First-principles data

At the G0W0 from r2SCAN (with r2SCAN's spin-orbit coupling added) level, MgZnSe2 (space group P-4m2, no. 115) shows a calculated smallest direct gap from G0W0 with spin-orbit coupling of 3.46 eV and a calculated E_g,dir − E_g (G0W0+SOC) of 0.00 eV.
At the G0W0 from r2SCAN (with r2SCAN's spin-orbit coupling added) level, brownmillerite barium indium oxide shows a calculated smallest direct gap from G0W0 with spin-orbit coupling of 2.59 eV and a calculated E_g,dir − E_g (G0W0+SOC) of 0.00 eV.
According to G0W0 from r2SCAN (with r2SCAN's spin-orbit coupling added), Cd4Te2SeS (space group I-42m, no. 121) has a calculated smallest direct gap from G0W0 with spin-orbit coupling of 1.40 eV and a calculated E_g,dir − E_g (G0W0+SOC) of 0.00 eV.
According to G0W0 from r2SCAN (with r2SCAN's spin-orbit coupling added), XeTe2O2F10 (space group P2_1/c, no. 14) has a calculated smallest direct gap from G0W0 with spin-orbit coupling of 6.22 eV and a calculated E_g,dir − E_g (G0W0+SOC) of 0.02 eV.
At the G0W0 from r2SCAN (with r2SCAN's spin-orbit coupling added) level, RbYZnS3 (space group Cmcm, no. 63) shows a calculated smallest direct gap from G0W0 with spin-orbit coupling of 4.51 eV and a calculated E_g,dir − E_g (G0W0+SOC) of 0.09 eV.
According to G0W0 from r2SCAN, karrooite (magnesium dititanate) has a calculated smallest direct gap from G0W0 with spin-orbit coupling of 4.99 eV and a calculated E_g,dir − E_g (G0W0+SOC) of 0.05 eV.
According to G0W0 from r2SCAN (with r2SCAN's spin-orbit coupling added), Tl2Cd5Se8 (space group I-4m2, no. 119) has a calculated smallest direct gap from G0W0 with spin-orbit coupling of 1.14 eV and a calculated E_g,dir − E_g (G0W0+SOC) of 0.00 eV.
At the G0W0 from r2SCAN (with r2SCAN's spin-orbit coupling added) level, spinel CdIn2O4 (space group Fd-3m) shows a calculated smallest direct gap from G0W0 with spin-orbit coupling of 2.91 eV and a calculated E_g,dir − E_g (G0W0+SOC) of 0.08 eV.
At the G0W0 from r2SCAN level, KHC5O4S2 (space group P2_1/c, no. 14) shows a calculated smallest direct gap from G0W0 with spin-orbit coupling of 3.18 eV and a calculated E_g,dir − E_g (G0W0+SOC) of 0.00 eV.
According to G0W0 from r2SCAN (with r2SCAN's spin-orbit coupling added), Mg6HfS8 (space group Fm-3m, no. 225) has a calculated smallest direct gap from G0W0 with spin-orbit coupling of 4.03 eV and a calculated E_g,dir − E_g (G0W0+SOC) of 0.00 eV.
At the G0W0 from r2SCAN (with r2SCAN's spin-orbit coupling added) level, Bi3SbS6 (space group P2_1/m, no. 11) shows a calculated smallest direct gap from G0W0 with spin-orbit coupling of 1.60 eV and a calculated E_g,dir − E_g (G0W0+SOC) of 0.05 eV.
According to G0W0 from r2SCAN (with r2SCAN's spin-orbit coupling added), Cd2Ge2SbP3 (space group C2, no. 5) has a calculated smallest direct gap from G0W0 with spin-orbit coupling of 1.03 eV and a calculated E_g,dir − E_g (G0W0+SOC) of 0.00 eV.
According to G0W0 from r2SCAN (with r2SCAN's spin-orbit coupling added), Ag2MgGeTe4 (space group I-4) has a calculated smallest direct gap from G0W0 with spin-orbit coupling of 1.04 eV and a calculated E_g,dir − E_g (G0W0+SOC) of 0.00 eV.
At the G0W0 from r2SCAN (with r2SCAN's spin-orbit coupling added) level, Zn2Sn2Sb3P (space group C2, no. 5) shows a calculated smallest direct gap from G0W0 with spin-orbit coupling of 0.34 eV and a calculated E_g,dir − E_g (G0W0+SOC) of 0.00 eV.
At the G0W0 from r2SCAN (with r2SCAN's spin-orbit coupling added) level, Mg3Ga2Se6 (space group C2) shows a calculated smallest direct gap from G0W0 with spin-orbit coupling of 3.44 eV and a calculated E_g,dir − E_g (G0W0+SOC) of 0.02 eV.
At the G0W0 from r2SCAN (with r2SCAN's spin-orbit coupling added) level, CuPt-ordered GaAlAs2 shows a calculated smallest direct gap from G0W0 with spin-orbit coupling of 1.88 eV and a calculated E_g,dir − E_g (G0W0+SOC) of 0.00 eV.
According to G0W0 from r2SCAN (with r2SCAN's spin-orbit coupling added), Ti2SnO6 (space group P-31m) has a calculated smallest direct gap from G0W0 with spin-orbit coupling of 4.10 eV and a calculated E_g,dir − E_g (G0W0+SOC) of 0.48 eV.
At the G0W0 from r2SCAN (with r2SCAN's spin-orbit coupling added) level, TaNbO4 (space group C2/m, no. 12) shows a calculated smallest direct gap from G0W0 with spin-orbit coupling of 1.12 eV and a calculated E_g,dir − E_g (G0W0+SOC) of 0.29 eV.
According to G0W0 from r2SCAN (with r2SCAN's spin-orbit coupling added), BiGaO3 (space group Pcca, no. 54) has a calculated smallest direct gap from G0W0 with spin-orbit coupling of 3.38 eV and a calculated E_g,dir − E_g (G0W0+SOC) of 0.08 eV.
At the G0W0 from r2SCAN (with r2SCAN's spin-orbit coupling added) level, CaGeI4 (space group C2/m, no. 12) shows a calculated smallest direct gap from G0W0 with spin-orbit coupling of 3.56 eV and a calculated E_g,dir − E_g (G0W0+SOC) of 0.11 eV.
At the G0W0 from r2SCAN (with r2SCAN's spin-orbit coupling added) level, RhSnS (space group Pbca, no. 61) shows a calculated smallest direct gap from G0W0 with spin-orbit coupling of 0.95 eV and a calculated E_g,dir − E_g (G0W0+SOC) of 0.07 eV.
According to G0W0 from r2SCAN (with r2SCAN's spin-orbit coupling added), AgIn2AsS2 (space group I-4m2) has a calculated smallest direct gap from G0W0 with spin-orbit coupling of 0.67 eV and a calculated E_g,dir − E_g (G0W0+SOC) of 0.00 eV.
According to G0W0 from r2SCAN (with r2SCAN's spin-orbit coupling added), K3TeF7 (space group Cm) has a calculated smallest direct gap from G0W0 with spin-orbit coupling of 7.76 eV and a calculated E_g,dir − E_g (G0W0+SOC) of 0.18 eV.
According to G0W0 from r2SCAN (with r2SCAN's spin-orbit coupling added), MgCdZn2S4 (space group I-4) has a calculated smallest direct gap from G0W0 with spin-orbit coupling of 3.70 eV and a calculated E_g,dir − E_g (G0W0+SOC) of 0.00 eV.
According to G0W0 from r2SCAN (with r2SCAN's spin-orbit coupling added), spinel Y2CdSe4 has a calculated smallest direct gap from G0W0 with spin-orbit coupling of 1.89 eV and a calculated E_g,dir − E_g (G0W0+SOC) of 0.00 eV.
According to G0W0 from r2SCAN (with r2SCAN's spin-orbit coupling added), Mg3ZnTe4 (space group P-43m) has a calculated smallest direct gap from G0W0 with spin-orbit coupling of 3.22 eV and a calculated E_g,dir − E_g (G0W0+SOC) of 0.00 eV.
At the G0W0 from r2SCAN (with r2SCAN's spin-orbit coupling added) level, Bi2SeS2 (space group R-3m, no. 166) shows a calculated smallest direct gap from G0W0 with spin-orbit coupling of 0.66 eV and a calculated E_g,dir − E_g (G0W0+SOC) of 0.00 eV.
According to G0W0 from r2SCAN (with r2SCAN's spin-orbit coupling added), Li2ZnBr4 (space group Pnma) has a calculated smallest direct gap from G0W0 with spin-orbit coupling of 6.31 eV and a calculated E_g,dir − E_g (G0W0+SOC) of 0.00 eV.
According to G0W0 from r2SCAN (with r2SCAN's spin-orbit coupling added), CsK2Au3Sb2 (space group R-3m) has a calculated smallest direct gap from G0W0 with spin-orbit coupling of 1.52 eV and a calculated E_g,dir − E_g (G0W0+SOC) of 0.00 eV.
At the G0W0 from r2SCAN (with r2SCAN's spin-orbit coupling added) level, Ga4GeSb2Te (space group I-42m) shows a calculated smallest direct gap from G0W0 with spin-orbit coupling of 0.61 eV and a calculated E_g,dir − E_g (G0W0+SOC) of 0.00 eV.
At the G0W0 from r2SCAN (with r2SCAN's spin-orbit coupling added) level, ScSb15O24 (space group Pm) shows a calculated smallest direct gap from G0W0 with spin-orbit coupling of 4.00 eV and a calculated E_g,dir − E_g (G0W0+SOC) of 0.07 eV.
According to G0W0 from r2SCAN (with r2SCAN's spin-orbit coupling added), BeSnP2 (space group I-42d, no. 122) has a calculated smallest direct gap from G0W0 with spin-orbit coupling of 1.88 eV and a calculated E_g,dir − E_g (G0W0+SOC) of 0.08 eV.